BaMgIn in Pnma by PBE => density 4.52 g/cm³, energy above competing phases -18 meV/atom, cohesive energy 2.23 eV/atom, states at Fermi level 1.11 per eV per atom
PaB₁₂ in Fm-3m, no. 225, compare: mixture by PBEsol => band gap in PBEsol 0.00 eV
Zn₈Hf₄La in P6/mmm, no. 191 by PBEsol => calculated band gap 0.0 eV
NiNa₃O₃ in Cmc2₁, no. 36 by r²SCAN => energy of formation -1.4 eV per atom
AlIrHf in Pnma, no. 62 by r²SCAN => energy of formation -1.0 eV per atom
orthorhombic CoGdO₃ by r²SCAN => shear modulus 94.8 GPa, Young's modulus 245 GPa
Ta₂NiBa₃O₉ in P-3m1, no. 164 by r²SCAN => largest atomic moment 1.69 μB, magnetisation 0.00 T, lead of parallel spins over the best other order -1 meV per magnetic atom
NbLuSr₂O₆ in P2₁/c, no. 14 by DD-r2SCANH with spin-orbit coupling => calculated band gap 5.7 eV
Pt₁₅Cr₃Gd₂ in R-3m, no. 166 by r²SCAN => volume 16 Å³ per atom
Al₂VO₆H₃ in Pnma, no. 62 by r2SCAN+U+rVV10 (remark: the magnetic order is undecided) => net moment 0.0 μB per atom
TaTc2Al in Fm-3m by r²SCAN => net moment 0.0 μB per atom
HfO₂ in P2₁2₁2, no. 18 by r²SCAN => density 10.72 g/cm³, energy above competing phases 81 meV/atom, cohesive energy 7.74 eV/atom [expt.: HfO2 (monoclinic, P21/c): cohesive energy = 7.81 eV per atom (atomization enthalpy at 298 K, thermochemical cycle); HfO2 (phase not stated): density = 10 g/cm³]